crystal, case, functional, remark, axial ¹⁹⁵Pt hyperfine coupling b (A∥ = a + 2b) [MHz]
3C-silicon carbide, "Si-site Pt (PtSi), 3C polytype, charge 0, spin 1, about Cs symmetry, nucleus: Pt with 4 C at 2.04 to 2.05 Å, part of the defect and with the most spin", PBEsol on HSE06 geometries, "transition-metal guests' couplings missed their lab check; the ground state is unsure; the orbital term is left out, and may be large", -68.9
cubic gallium arsenide, "Pt at an interstitial site (Pt_i), charge +1, spin 1/2, about C1 symmetry, nucleus: Pt with 3 As at 2.36 to 2.62 Å and 3 Ga at 2.43 to 2.73 Å, part of the defect, 2.36 Å from the atom with the most spin", hybrid DFT (HSE06), "transition-metal guests' couplings missed their lab check; the orbital term is left out, and may be large", -72.5
rutile tin dioxide, "Sn-site Pt (PtSn), charge +1, spin 1/2, about D2h symmetry, nucleus: Pt with 6 O at 1.94 to 2.00 Å, part of the defect and with the most spin", r²SCAN on HSE06 geometries, "transition-metal guests' couplings missed their lab check; the orbital term is left out, and may be large; in a test radical the isotropic part was over 25% off the all-electron value", -167
zincite (zinc oxide), "Zn-site Pt (PtZn), charge -1, spin 1/2, about Cs symmetry, nucleus: Pt with 3 O at 2.04 to 2.29 Å and 2 Zn at 2.67 to 2.68 Å, part of the defect and with the most spin", hybrid DFT (HSE06), "transition-metal guests' couplings missed their lab check; the orbital term is left out, and may be large", -188